DFT results

| compound | space group | case | functional | remark | result |
|---|---|---|---|---|---|
| Cd2ZnSeSTe | Cm | - | r²SCAN | doubtful: it includes the strain energy of another functional's geometry | energy of mixing from Cd2ZnS2Te and Cd2ZnSe2Te in the P3m1 structure 0.657 meV/atom |
| intermetallic RuRh2Pt(110) surface | P4mm | 7.6 Å film | LDA | doubtful: it includes the strain energy of another functional's geometry | surface energy 3.22 J/m² |
| intermetallic BaMn2Bi2(100) surface | I4/mmm | 6.8 Å film | r²SCAN | not the ground state; doubtful | work function 3.25 eV |
| NaLi2LaP2 (sodium lithium lanthanum phosphide) | P-3m1 | (11-20) slab, 10.7 Å film | HSE | - | ionization energy 4.10 eV |
| KNaPH(11-20) surface | P3m1 | 9.9 Å film | HSE | - | calculated smallest direct gap 1.658 eV |
| intermetallic Sr3RhIn3Sn2 | P-62m | - | SevenNet-l3i5 (machine-learned potential) | - | formation energy -0.53 eV per atom |
| Al4Hf2ZrC6 (aluminum hafnium zirconium carbide) | R3m | neutral zirconium-on-hafnium antisite (site 1 of 2), 52-atom cell, from the pure elements | GGA-PBEsol | - | formation energy 0.10 eV |
| intermetallic HfCo2Ga | P63/mmc | - | GGA-PBEsol | - | density of states within about 0.4 eV of the Fermi level 1.184 states/eV per atom; shear modulus (Hill average) 67.17 GPa; Young's modulus (Hill average) 179.5 GPa; elastic constant C11 279.3 GPa; elastic constant C12 146.0 GPa; elastic constant C13 133.7 GPa |
| MgZnO2 (magnesium zinc oxide) | C222 | substitutional aluminum impurity at the zinc site (site 2 of 2), 1 in 12 | PET-MAD-S 1.6 (machine-learned potential) | - | substitution energy -3.69 eV |
| In3Ga2Sb5 | I-4m2 | (100) surface, 9.0 Å film | optPBE-vdW | - | ionization energy 4.65 eV |
| ZnPbTi4N2 | P-6m2 | In substituting for Ti (site 2 of 2), 1 in 16 | r2SCAN+rVV10 | - | density of states within about 0.4 eV of the Fermi level 0.527 states/eV per atom |
| Al2V2O7 | C2/c | (001) surface, 9.7 Å film | r²SCAN | - | magnetic moment 0.18 μB per atom |
| Pb3SnS4 (lead tin sulfide) | Pmm2 | neutral lead-on-sulfur antisite (site 2 of 3), 32-atom cell, from the pure elements | r²SCAN | doubtful | formation energy 2.57 eV |
| intermetallic ScZnGaAl | Pmmm | substitutional hafnium impurity at the scandium site, 1 in 8 | r2SCAN+D3(BJ)-ATM+SOC | - | density of states within about 0.4 eV of the Fermi level 0.284 states/eV per atom |
| MgRh2 | P63/mmc | (10-10) surface, 4.4 Å film | PET-OMAD-S (machine-learned potential) | - | surface energy 1.68 J/m² |
| Sc10Ge3Te3 | P-62m | neutral missing scandium atom (next to 2 Ge, 10 Sc and 3 Te), 32-atom cell | vdW-DF3-opt2 | - | density of states within about 0.4 eV of the Fermi level 0.898 states/eV per atom |
| intermetallic WNi2(110) surface | Immm | 8.5 Å film | HSE | - | work function 5.04 eV |
| Li2MgZnN2 (lithium magnesium zinc nitride) | R3m | neutral lithium-on-magnesium antisite, 24-atom cell | r²SCAN | - | mean outward shift of the defect site's first shell of neighbours 0.034 Å; largest shift of a host atom 0.133 Å |
| antifluorite magnesium germanide | Fm-3m | substitutional bromine impurity at the germanium site, 1 in 16 | LDA | - | substitution energy 0.74 eV |
| Cr3Si-type trimolybdenum silicide | - | substitutional tin impurity at the silicon site, 1 in 8 | r²SCAN | - | lattice constant a 4.913 Å; mean distance from the doped site to its 12 nearest neighbours 2.814 Å; change in volume per atom 1.713 % |
| intermetallic ScPtIn2(001) surface | Cmcm | 11.4 Å film | PET-MAD-S 1.6 (machine-learned potential) | - | surface energy 1.18 J/m² |
| Pt2NiGe4 | R-3m | (11-20) surface, 9.8 Å film | r²SCAN | doubtful: the cells may differ in a second way, such as a distortion that only some of them made, so their differences needn't come from the stated change | shortest distance between two atoms 2.357 Å |
| InCoTiSe3 (indium cobalt titanium selenide) | P21/m | - | GGA-PBEsol | - | density of states within about 0.4 eV of the Fermi level 0.510 states/eV per atom; spin polarisation near the Fermi level -23.63 %; largest spin moment on one atom 1.058 μB |
| Y3SeS2 | P-3m1 | substitutional lanthanum impurity at the yttrium site (next to 6 S), 1 in 12 | r²SCAN | - | lattice constant a 3.985 Å; lattice constant c 9.774 Å; mean distance from the doped site to its 6 nearest neighbours 2.885 Å; change in volume per atom 1.754 % |
| CoHfF6 (cobalt hafnium fluoride) | Fm-3m | substitutional copper impurity at the cobalt site, 1 in 4 | PBEsol+DMFT | - | largest lasting moment of a d shell in the paramagnet 1.926 μB; largest instantaneous moment of a d shell 1.946 μB |
| TlCdAsBr6 | P312 | (11-20) surface, 10.4 Å film | GGA-PBEsol | - | electron affinity 3.72 eV |
| Mg3NbFe8 | Cm | Pt substituting for Fe (site 3 of 4), 1 in 24 | HSEsol | - | density of states within about 0.4 eV of the Fermi level 0.455 states/eV per atom; spin polarisation near the Fermi level -27.08 %; net spin moment of the cell 56.46 μB; largest spin moment on one atom 3.037 μB |
| intermetallic Mn2Zn5(110) surface | C2/c | 8.6 Å film | HSE | not the ground state; doubtful | spin polarisation near the Fermi level -27.36 % |
| Sr2Au3Zn4Sn | P-4m2 | neutral Zn vacancy (site 2 of 3), 30-atom cell, from the pure elements | HSE | doubtful: it includes the strain energy of another functional's geometry | formation energy 0.78 eV |
| intermetallic FePtPdNi5 | P4/mmm | - | r²SCAN | - | density of states within about 0.4 eV of the Fermi level 0.887 states/eV per atom; spin polarisation near the Fermi level -59.69 %; largest spin moment on one atom 3.195 μB |
| intermetallic Nb2W(001) surface | I4/mmm | 14.6 Å film | r2SCAN+SOC | - | density of states within about 0.2 eV of the Fermi level 0.964 states/eV per atom |
| Ruddlesden-Popper Ba2ZrO4 | I4/mmm | Sc substituting for Zr, 1 in 5 | OFR2 | - | net spin moment of the cell 1 μB; largest spin moment on one atom 0.143 μB |